An O atom (bonded to 3 In and 1 Ga at 1.90 to 2.38 Å) in amorphous In-Ga-Zn oxide (In:Ga:Zn = 2:3:1) (defect-free, quenched sample 5) was studied in LAK on r2SCAN geometries (remark: such values missed their lab check; a learned potential made the glass), where its ¹⁷O NMR quadrupolar coupling parameter C_Q equals -2.55 MHz. Within r2SCAN, an O atom (bonded to 3 Zn; 1.72 Å from the defect) at interstitial H (charge +1; as a hydroxyl; nearest metals Ga at 2.4 Å, Zn at 2.4 Å, Zn at 2.5 Å, Zn at 2.9 Å and Zn at 3.0 Å) in a-Ga-Zn-O (cation ratio Ga:Zn = 1:2) (remark: such values missed their lab check; a learned potential made the glass; includes a lasting rearrangement of the glass) is found to have a ¹⁷O NMR quadrupolar coupling parameter C_Q of 2.89 MHz and an electric-field-gradient (EFG) asymmetry η of 0.53. Within LAK on r2SCAN geometries, an O atom (bonded to 1 In and 2 Ga at 1.91 to 2.29 Å) in a-In–Ga–Zn–O with cation ratio In:Ga:Zn = 3:2:1 (defect-free, melt-quenched sample 4) (remark: such values missed their lab check; a learned potential made the glass; the sign means little, as η is near 1) is found to have a ¹⁷O NMR quadrupolar coupling parameter C_Q of -4.30 MHz. Within r2SCAN, an O atom (bonded to 1 In, 1 Ga and 2 Zn; 3.45 Å from the defect) at two interstitial H from a split H2 (charge 0; as one H on metal and a hydroxyl; the metals nearest to either H are Zn at 1.7 Å, Zn at 1.8 Å, Zn at 2.2 Å, In at 2.6 Å and In at 2.8 Å) in amorphous In-Ga-Zn oxide (In:Ga:Zn = 2:1:3) (remark: such values missed their lab check; a learned potential made the glass) is found to have a ¹⁷O NMR quadrupolar coupling parameter C_Q of -1.98 MHz and an electric-field-gradient (EFG) asymmetry η of 0.88. An O atom (bonded to 1 In and 2 Ga; 3.55 Å from the defect) at interstitial H (charge +1; as a hydroxyl; nearest metals Ga at 2.4 Å, In at 2.8 Å, Ga at 2.8 Å, In at 3.0 Å and Ga at 3.1 Å) in a-In-Ga-O (cation ratio In:Ga = 1:2) was studied in HSE06 on r2SCAN geometries (remark: such values missed their lab check; a learned potential made the glass), where its ¹⁷O NMR quadrupolar coupling parameter C_Q equals 5.64 MHz. Within LAK on r2SCAN geometries, an O atom (bonded to 3 Ga; 1.66 Å from the defect) at an O vacancy with two H 4.0 and 5.8 Å away (charge +2; as one H on metal and a hydroxyl; the missing O was bonded to 3 Ga; the metals nearest to the vacant site are Ga at 2.1 Å, Ga at 2.2 Å, Ga at 2.6 Å, Ga at 2.8 Å and Ga at 3.0 Å) in amorphous In-Ga oxide (In:Ga = 1:5) (remark: such values missed their lab check; a learned potential made the glass; includes a lasting rearrangement of the glass) is found to have a ¹⁷O NMR quadrupolar coupling parameter C_Q of -3.43 MHz. Within HSE06 on r2SCAN geometries, an O atom (bonded to 1 In, 1 Ga and 1 Zn; 2.81 Å from the defect) at an O vacancy holding one H (charge +1; as H on metal; the missing O was bonded to 2 Ga and 1 Zn; nearest metals Ga at 1.6 Å, Zn at 2.6 Å, Ga at 2.7 Å, Ga at 2.9 Å and Ga at 3.1 Å) in amorphous In-Ga-Zn oxide (In:Ga:Zn = 1:2:1) (remark: such values missed their lab check; a learned potential made the glass) is found to have a ¹⁷O NMR quadrupolar coupling parameter C_Q of 5.17 MHz. An O atom (bonded to 3 Ga at 1.81 to 1.93 Å) in amorphous In-Ga-Zn oxide (In:Ga:Zn = 1:4:1) (defect-free, quenched sample 8) was studied in LAK on r2SCAN geometries (remark: such values missed their lab check; a learned potential made the glass), where its ¹⁷O NMR quadrupolar coupling parameter C_Q equals 4.44 MHz. An O atom (bonded to 2 In and 2 Zn; 2.74 Å from the defect) at an O vacancy holding one H (charge -1; as H on metal; the missing O was bonded to 4 Zn; nearest metals Zn at 1.8 Å, Zn at 1.8 Å, Zn at 2.0 Å, Zn at 2.1 Å and Zn at 2.9 Å) in a-In-Zn-O (cation ratio In:Zn = 1:2) was studied in LAK on r2SCAN geometries (remark: such values missed their lab check; a learned potential made the glass; it may ionize in a larger cell; metals trap two of the electrons, and in HSE06 such forms are almost never as stable as charge +1), where its ¹⁷O NMR quadrupolar coupling parameter C_Q equals 1.01 MHz. An O atom (bonded to 4 Ga; 2.99 Å from the defect) at interstitial H (charge +1; as a hydroxyl; nearest metals Ga at 2.3 Å, Ga at 2.6 Å, Ga at 2.7 Å, Ga at 2.7 Å and Ga at 2.9 Å) in amorphous-phase Ga₂O₃ was studied in HSE06 on r2SCAN geometries (remark: such values missed their lab check; a learned potential made the glass), where its ¹⁷O NMR quadrupolar coupling parameter C_Q equals -2.50 MHz. An O atom (bonded to 2 Ga and 1 Zn; 3.38 Å from the defect) at interstitial H (charge +1; as a hydroxyl; nearest metals Ga at 2.2 Å, Ga at 2.4 Å, Ga at 2.6 Å, Ga at 3.1 Å and Zn at 3.3 Å) in a-Ga-Zn-O (cation ratio Ga:Zn = 2:1) was studied in LAK on r2SCAN geometries (remark: such values missed their lab check; a learned potential made the glass), where its ¹⁷O NMR quadrupolar coupling parameter C_Q equals 6.03 MHz. An O atom (bonded to 4 In; 2.88 Å from the defect) at interstitial H (charge -1; as H on metal; nearest metals Zn at 1.9 Å, In at 2.0 Å, Zn at 2.1 Å, Zn at 2.8 Å and In at 3.3 Å) in a-In-Zn-O (cation ratio In:Zn = 2:1) was studied in r2SCAN (remark: such values missed their lab check; a learned potential made the glass; usually not the lowest form at this charge), where its ¹⁷O NMR quadrupolar coupling parameter C_Q equals 2.53 MHz and its electric-field-gradient (EFG) asymmetry η equals 0.47. Within LAK on r2SCAN geometries, an O atom (bonded to 4 In; 3.75 Å from the defect) at interstitial H (charge +1; as a hydroxyl; nearest metals In at 2.4 Å, In at 2.6 Å, Ga at 2.8 Å, In at 2.8 Å and In at 3.0 Å) in a-In-Ga-O (cation ratio In:Ga = 3:1) (remark: such values missed their lab check; a learned potential made the glass; includes a lasting rearrangement of the glass) is found to have a ¹⁷O NMR quadrupolar coupling parameter C_Q of -1.27 MHz. Within r2SCAN with semicore states, an O atom (bonded to 3 Ga at 1.86 to 1.90 Å) (the 3rd highest in coupling of 3 such) in amorphous Ga-Zn oxide (Ga:Zn = 5:1) (defect-free, quenched sample 7) (remark: such values missed their lab check; a learned potential made the glass) is found to have a ¹⁷O NMR quadrupolar coupling parameter C_Q of 5.63 MHz. An O atom (bonded to 3 In; 3.49 Å from the defect) at an O vacancy (charge +2; the missing O was bonded to 3 In; nearest metals In at 1.9 Å, In at 2.1 Å, In at 3.0 Å, In at 3.6 Å and In at 3.7 Å) in a-In-Zn-O (cation ratio In:Zn = 5:1) was studied in LAK on r2SCAN geometries (remark: such values missed their lab check; a learned potential made the glass; includes a lasting rearrangement of the glass), where its ¹⁷O NMR quadrupolar coupling parameter C_Q equals 5.45 MHz. An O atom (bonded to 1 In and 2 Ga at 1.94 to 2.04 Å) in a-In-Ga-O (cation ratio In:Ga = 1:1) (defect-free, melt-quenched sample 7) was studied in r2SCAN with semicore states (remark: such values missed their lab check; a learned potential made the glass), where its ¹⁷O NMR quadrupolar coupling parameter C_Q equals 5.71 MHz. An O atom (neighbours Ga at 1.83 Å (which has 4 O), Zn at 1.95 Å (4 O), Zn at 1.96 Å (4 O); 3.17 Å from the defect) at an O vacancy holding one H (charge -1; as H on metal; the missing O was bonded to 2 Ga and 1 Zn; nearest metals Ga at 1.8 Å, Ga at 1.8 Å, Zn at 2.4 Å, Zn at 3.0 Å and Zn at 3.3 Å) in amorphous Ga-Zn oxide (Ga:Zn = 1:1) was studied in r2SCAN (remark: such values missed their lab check; a learned potential made the glass; metals trap two of the electrons; the sign means little, as η is near 1), where its ¹⁷O NMR quadrupolar coupling parameter C_Q equals -2.35 MHz and its electric-field-gradient (EFG) asymmetry η equals 0.93. An O atom (bonded to 1 In, 2 Ga and 1 Zn; 2.96 Å from the defect) at interstitial H (charge +1; as a hydroxyl; nearest metals In at 2.6 Å, In at 2.6 Å, In at 2.6 Å, Zn at 2.7 Å and Zn at 3.0 Å) in a-InGaZnO₄ model prepared by cooling at 3 K/ps was studied in r2SCAN (remark: such values missed their lab check; a learned potential made the glass), where its ¹⁷O NMR quadrupolar coupling parameter C_Q equals 2.86 MHz and its electric-field-gradient (EFG) asymmetry η equals 0.13. An O atom (bonded to 1 Ga and 3 Zn; 3.86 Å from the defect) at interstitial H (charge -1; as H on metal; nearest metals Zn at 1.6 Å, Zn at 1.8 Å, Ga at 2.5 Å, Zn at 3.1 Å and Zn at 3.3 Å) in amorphous In-Ga-Zn oxide (In:Ga:Zn = 1:3:6) was studied in r2SCAN (remark: such values missed their lab check; a learned potential made the glass; usually not the lowest form at this charge), where its ¹⁷O NMR quadrupolar coupling parameter C_Q equals -1.83 MHz and its electric-field-gradient (EFG) asymmetry η equals 0.80. An O atom (bonded to 2 In and 1 Zn; 3.13 Å from the defect) at an O vacancy (charge 0; the missing O was bonded to 1 In, 1 Ga and 1 Zn; nearest metals Ga at 1.7 Å, Zn at 1.8 Å, Zn at 2.6 Å, In at 2.9 Å and Ga at 3.7 Å) in a-In–Ga–Zn–O with cation ratio In:Ga:Zn = 2:1:2 was studied in r2SCAN (remark: such values missed their lab check; a learned potential made the glass), where its ¹⁷O NMR quadrupolar coupling parameter C_Q equals 5.25 MHz and its electric-field-gradient (EFG) asymmetry η equals 0.28. Within LAK on r2SCAN geometries, an O atom (bonded to 2 In and 1 Ga; 2.67 Å from the defect) at an O vacancy with one H 2.9 Å away (charge -1; as H on metal; the missing O was bonded to 2 In, 1 Ga and 1 Zn; the metals nearest to the vacant site are Ga at 1.4 Å, In at 2.0 Å, In at 2.2 Å, Zn at 2.4 Å and Ga at 3.2 Å) in amorphous In-Ga-Zn oxide (In:Ga:Zn = 3:1:1) (remark: such values missed their lab check; a learned potential made the glass; the structure isn't a minimum in HSE06; it may ionize in a larger cell; metals trap two of the electrons, and in HSE06 such forms are almost never as stable as charge +1) is found to have a ¹⁷O NMR quadrupolar coupling parameter C_Q of 2.40 MHz. An O atom (bonded to 2 In and 2 Zn at 2.02 to 2.23 Å) in amorphous In-Ga-Zn oxide (In:Ga:Zn = 5:1:6) (defect-free, quenched sample 7) was studied in LAK on r2SCAN geometries (remark: such values missed their lab check; a learned potential made the glass), where its ¹⁷O NMR quadrupolar coupling parameter C_Q equals 3.35 MHz. Within r2SCAN, an O atom (bonded to 1 In and 3 Ga; to 1 In and 2 Ga without the defect; 3.31 Å from the defect) at an O vacancy (charge +2; the missing O was bonded to 2 In and 1 Ga; nearest metals Ga at 2.6 Å, In at 2.6 Å, In at 2.8 Å, In at 3.2 Å and In at 3.4 Å) in a-In-Ga-O (cation ratio In:Ga = 2:1) (remark: such values missed their lab check; a learned potential made the glass; includes a lasting rearrangement of the glass) is found to have a ¹⁷O NMR quadrupolar coupling parameter C_Q of -3.07 MHz and an electric-field-gradient (EFG) asymmetry η of 0.70.